When gaseous Ge(O)Me⁺ (singlet, cation of: methyloxogermanium) is calculated with ωB97X-D3(BJ), the d(Ge–O) is 1.583 angstrom, the d(Ge–C) is 1.904 angstrom and the C-Ge-O bond angle is 180 deg.

We ran B3LYP-D4/C-PCM on the second activated complex formed as F⁻ breaks the Ge–O bond of Ge(OH)3-OGe(OH)3 (a cluster mimicking GeO2) in aqueous solution (3 further explicit waters, etchant at 1 mol/L, associative path; at this point: Ge-O breaks) and found that its distance between the central Ge and the leaving O is 2.765 angstrom and its imaginary-mode frequency νi (magnitude) is 94 cm⁻¹.

We ran B3LYP-D4/C-PCM on the fourth transition state in the aqueous cleavage of the Ge-O bond of GeCl(OH)2-OGeH3 (a cluster model of GeO2) by water (3 further explicit waters, in pure water, associative path; at this point: Ge-O breaks) and found that its distance between the central Ge and the leaving O is 2.607 angstrom and its imaginary-mode frequency νi (magnitude) is 81 cm⁻¹.

When the intermediate minimum along the reaction coordinate for Ge–O scission by HCl in the water-solvated SiGe model cluster GeH2(SiH3)-OH (3 further explicit waters, etchant at 1 mol/L, its parts already together, associative path; at this point: adduct) is calculated with B3LYP-D4/C-PCM, the distance between the central Ge and the leaving O is 2.347 angstrom, the Ge–Cl bond distance (new bond) is 2.406 angstrom and the entering group–reaction centre–leaving group bond angle is 178 deg.

When the second intermediate in the aqueous cleavage of the Ge-O bond of Ge(OH)3-OGeH3 (a cluster model of GeO2) by HF with H3O⁺ (3 further explicit waters, etchant at 1 mol/L, its parts already together, associative path; at this point: adduct) is calculated with B3LYP-D4/C-PCM, the distance between the central Ge and the leaving O is 1.946 angstrom, the Ge–F bond distance (new bond) is 1.866 angstrom and the entering group–reaction centre–leaving group bond angle is 180 deg.

We ran B3LYP-D4/C-PCM on the second intermediate along the pathway by which H3PO4 breaks the Ge–O bond of GeCl(OH)2-OGeH3 (a cluster representing GeO2) in water (3 further explicit waters, etchant at 1 mol/L, associative path; at this point: adduct) and found that its distance between the central Ge and the leaving O is 1.986 angstrom.